Calculated properties

crystal; symmetry; system; method; remark; result
TaPd2Zn; P4/mmm, #123; -; PET-OMat-S (machine-learned potential); -; "isotropic shear modulus μ (Hill approximation) 69.42 GPa; VRH Young's modulus 183.2 GPa; elastic stiffness coefficient c11 286.4 GPa; elastic stiffness coefficient c12 107.0 GPa; elastic stiffness coefficient c13 128.4 GPa; elastic stiffness coefficient c33 226.1 GPa"
Mg5In6Ga; Immm; -; MACE-MPA-0 (machine-learned potential); -; softest optical mode frequency at q = 0 (negative if unstable) 45.40 cm-1
W6Ag; C2/m; (001) surface, 10.5 Å film; PBEsol; -; surface energy γ 4.37 J/m^2
Ca4PdAg; P4/mcc; Zn substituting for Pd, 1 in 4; HSE06; -; density of electronic states g(E) within roughly 0.4 eV on either side of the Fermi level 0.583 states/eV per atom
EuZnCuGa2; I212121; -; HISS; -; magnetic moment per atom 1.43 Bohr magnetons per atom
MgLaPdSi2(100); I-4m2, #119; t_film = 10.4 Å; TASK; -; electron work function 3.46 eV
CsMg2Zn2As3; P-4m2, #115; neutral As_Mg center, 32-atom supercell, referenced to the pure elements; PBEsol; doubtful; energy of formation 2.37 eV
Sc4GeTe3; Cmmm, #65; In_Ge center, site fraction 1/4; PBEsol; -; density of electronic states g(E) within roughly 0.4 eV on either side of the Fermi level 0.478 states/eV per atom